Computed values

At the PBE level, HfSi3C4 (P3m1) shows a theoretical band gap of 0.99 eV.
At the PBE level, SbOF (antimony(III) oxide fluoride) (No. 129) shows a theoretical band gap of 2.94 eV.
According to r2SCAN, Sr₇Co₂O₁₁ (No. 139) has a theoretical band gap of 0.00 eV.
At the PBE0 level, NaAuSb (No. 62) shows a theoretical band gap of 0.00 eV.
At the HSE06 level, defect chalcopyrite zinc gallium sulfide shows a theoretical band gap of 3.61 eV.
At the PBE level, La3Ti4O12 (Amm2) shows a theoretical band gap of 0.00 eV.
According to DD-r2SCANH with spin-orbit coupling, Na₃AlAs₂ (No. 72) has a theoretical band gap of 2.16 eV.
According to DD-r2SCANH with spin-orbit coupling, RbTaF₆ (rubidium hexafluorotantalate(V)) (No. 148) has a theoretical band gap of 12.25 eV.
At the PBE level, LaYbO₂ (No. 166) shows a theoretical band gap of 0.00 eV.
According to r2SCAN+rVV10, InSiSe₃ (No. 148) has a theoretical band gap of 1.29 eV.
According to r2SCAN, PbCu(OH)₄·H₂O (No. 1) has a theoretical band gap of 1.81 eV.
According to r2SCAN+U, KCoVO₄ (No. 82) has a theoretical band gap of 2.72 eV.